orthorhombic magnesium silicon nitride (Pna21, orthorhombic); derived from the RPA on formation and cohesion (on PBEsol's orbitals); random-phase approximation (RPA) formation energy E_f normalized per N atom -2.56 eV
uranium iridium carbide (U5Ir3C) (P63/mcm, hexagonal); DFT (r2SCAN); mass per unit volume 16.15 g cm⁻³; E_coh 6.69 eV per atom; DOS(E_F) 1.55 per eV per atom
ScCrI6 (R3); hybrid DFT (HSE06); theoretical smallest direct gap 2.19 eV
calcium osmium nitride (CaOsN2) (R-3m, rhombohedral); r²SCAN+rVV10 (remark: the magnetic order is undecided); net magnetization 0.00 μ_B/atom
manganese cobalt silicide (Mn2Co2Si) (I41md, tetragonal); r²SCAN+rVV10; theoretical energy band gap 0.00 eV
potassium manganese tungsten oxide (K2MnWO6) (Fm-3m, cubic); DFT (r2SCAN); max. atomic moment 2.39 Bohr magnetons; magnetization 0.00 T; energy change from FM to the most stable non-FM ordering -46 meV per magnetic atom
Cs2La9S9 (I4/mmm); DFT (r2SCAN); mass per unit volume 4.81 g cm⁻³; formation energy ΔE_cp relative to the most competing phases 61 meV per atom; E_coh 5.30 eV per atom; DOS(E_F) 0.62 per eV per atom
K2GdInSe4 (I-42m); r²SCAN+rVV10; average volume per atom 28.2 Å^3/atom
cobalt nickel beryllium boride (Co3NiBeB3) (P21/m, monoclinic); DFT (PBEsol); E_form -0.41 eV per atom
potassium perchlorate (I41/a, tetragonal); hybrid DFT (HSE06); theoretical energy band gap 7.77 eV; vs experimental value: KClO4 (Pnma): band gap = 6.0 eV (approximate value)
Li2MnFeO4 (P-421m); r²SCAN+U; theoretical energy band gap 1.51 eV
Mn-Pd-Pt compound Mn4PdPt (P4/mmm, tetragonal); DFT (r2SCAN); theoretical energy band gap 0.00 eV
P4S3I2 (Cm); r²SCAN+D4; mass per unit volume 2.90 g cm⁻³; formation energy ΔE_cp relative to the most competing phases 49 meV per atom
LiCr3O6 (R3); r²SCAN+U; mass per unit volume 4.60 g cm⁻³; DOS(E_F) 0.403 per eV per atom
Au2AsS2 (P-1); r²SCAN+rVV10; E_form -0.04 eV per atom
calcium manganese oxide (Ca4MnO5) (I4/m, tetragonal); r²SCAN+U; mass per unit volume 3.72 g cm⁻³; formation energy ΔE_cp relative to the most competing phases 16 meV per atom
sodium nickel fluoride (Na2NiF5) (Immm, orthorhombic); r²SCAN+U; net magnetization 0.00 μ_B/atom
thallium bismuth oxide (TlBiO2) (Pmc21, orthorhombic); hybrid DFT (HSE06); theoretical smallest direct gap 2.62 eV
potassium indium oxide (KInO2) (I-42d, tetragonal); DFT (r2SCAN); mass per unit volume 4.32 g cm⁻³; formation energy ΔE_cp relative to the most competing phases 107 meV per atom; E_coh 3.94 eV per atom
kesterite-type Cu2ZnGeTe4; HSEsol; net magnetization 0.00 μ_B/atom
iron(II) oxide (I-4m2, tetragonal), start: HSE06; DFT (HSE06); HSE06 generalized Kohn–Sham gap underlying the G₀W₀ calculation 1.43 eV
bismuth nickel tantalum oxide (Bi3Ni2TaO9) (P-3m1, trigonal); r²SCAN+U; theoretical smallest direct gap 1.61 eV
hexagonal gadolinium oxide; r²SCAN+rVV10; theoretical energy band gap 4.33 eV; vs experimental value: Gd2O3 (Ia-3): band gap = 5.2 eV
V-Co-Zn compound VCo2Zn (Fm-3m, cubic); DFT (PBE); mass per unit volume 8.26 g cm⁻³; formation energy ΔE_cp relative to the most competing phases -8 meV per atom; E_coh 4.29 eV per atom; DOS(E_F) 0.53 per eV per atom